DFT results

Task: estimate the DFT-LDA result for NiCoMn$_{5}$ [R3m] (-1% equibiaxial strain in (0001)).
Answer: density of states within about 0.2 eV of the Fermi energy 1.420 states/eV per atom